Calculated properties

PdPt3Ge4 (Pm); PBE (remark: doubtful: it includes the strain energy of another functional's geometry); E_f -0.5 eV atom⁻¹
berlinite aluminum phosphate (P3_121); MACE-MPA-0 (machine-learned potential); E_f -2.8 eV atom⁻¹; vs experimental value: formation enthalpy = -1733.4 kJ/mol (berlinite, 298.15 K)
tetragonal magnesium hafnium zirconium oxide Mg2HfZrO6 (P4/mmm); revTPSS (remark: doubtful: it includes the strain energy of another functional's geometry); E_f -2.6 eV atom⁻¹
tetragonal intermetallic TiNbNi4Al2 (P4/mmm); PBEsol (remark: doubtful: it includes the strain energy of another functional's geometry); E_f -0.5 eV atom⁻¹
hexagonal platinum antimonide PtSb (P6_3/mmc), wurtzite starting geometry; WC (remark: doubtful: it includes the strain energy of another functional's geometry); E_f -0.1 eV atom⁻¹
rhombohedral VTaCSi (R3m); SevenNet-l3i5 (machine-learned potential); E_f -0.5 eV atom⁻¹
orthorhombic niobium pentoxide (Pmmn); MACE-MPA-0+D3(BJ) (machine-learned potential); E_f -2.7 eV atom⁻¹; vs experimental value: Nb2O5 (phase not stated): formation enthalpy = -1905 kJ/mol (298 K)
orthorhombic lithium silver gold chloride Li3AgAuCl5 (Imm2); r²SCAN+SOC (remark: doubtful: it includes the strain energy of another functional's geometry); E_f -1.3 eV atom⁻¹